mBEEF run on TiAgZnIn (P4mm), Sn substituting for In, 1 in 8 (remark: doubtful: it includes the strain energy of another functional's geometry) finished: energy of substitution = 0.11 eV